Calculated properties

r2SCAN gives tetragonal Fe8B2Sb (P422) a formation energy per atom of 0.04 eV atom⁻¹.

In the lab, Mn3(PO4)2 (amorphous) shows a formation enthalpy of -737.5 kcal/mol (amorphous or colloidal precipitate). r²SCAN+U gives monoclinic Mn3(PO4)2 (P21/c) a formation energy per atom of -2.43 eV atom⁻¹.

r2SCAN gives cubic Y3AsSe3 (Pm-3m) a formation energy per atom of -2.00 eV atom⁻¹.

HSE06 predicts that monoclinic Zn3Mo2O9 (zinc molybdenum oxide) (P21/m) has a formation energy per atom of -1.80 eV atom⁻¹.

r2SCAN gives orthorhombic ZrNiB2 (zirconium nickel boride) (Cmcm) a formation energy per atom of -0.79 eV atom⁻¹.

r2SCAN predicts that Pb2Zr9N8 (P-3m1) has a formation energy per atom of -1.64 eV atom⁻¹.

r2SCAN predicts that GdPaZr6O16 (P1) has a formation energy per atom of -3.75 eV atom⁻¹.

r2SCAN predicts that cubic LiSn4S8 (lithium tin sulfide) (F-43m) has a formation energy per atom of -0.60 eV atom⁻¹.